Computed values

Calculations on Ca3Sc4O9 in No. 148 with MACE-MPA-0 (machine-learned potential) yield a lowest optical phonon frequency at Γ (imaginary shown as negative) of -217.6 1/cm.
With r2SCAN, we obtain for HfZrMoCo in No. 99 a lowest optical phonon frequency at Γ (imaginary shown as negative) of 94.44 1/cm.
Calculations on In2Al3N4As in No. 160 with PBEsol yield a lowest optical phonon frequency at Γ (imaginary shown as negative) of 20.11 1/cm.
Calculations on MgAg2PbSe4 in No. 121 with PBEsol yield a lowest optical phonon frequency at Γ (imaginary shown as negative) of 28.88 1/cm.
With r2SCAN, we obtain for Li2BiSbSe4 in P2/m (on the lattice of Li2BiSbS4) a lowest optical phonon frequency at Γ (imaginary shown as negative) of 51.12 1/cm.
Calculations on CsScGeBr3Cl3 in No. 1 (lattice parameters set to RbScGeBr3Cl3 values) with r2SCAN yield a lowest optical phonon frequency at Γ (imaginary shown as negative) of 18.41 1/cm, an orientationally averaged electronic relative permittivity εr,∞ of 3.383 and a polarization-averaged long-wavelength refractive index of 1.839.
Calculations on MgZr2Rh in No. 99 (uniaxial ε_[110] = +1.5%, ε⊥ = 0) with r2SCAN yield a lowest optical phonon frequency at Γ (imaginary shown as negative) of 121.4 1/cm.
Calculations on YAuTe2 in No. 166 with PET-OMAD-S (machine-learned potential) yield a lowest optical phonon frequency at Γ (imaginary shown as negative) of 42.96 1/cm.